* tantalum vanadium silicide (Ta$_{3}$V$_{2}$Si) (Cmmm, no. 65): OFR2 (remark: doubtful: it includes the strain energy of another functional's geometry) mixing energy relative to V$_{5}$Si and Ta$_{5}$Si in the Cmmm structure 20.8 meV/atom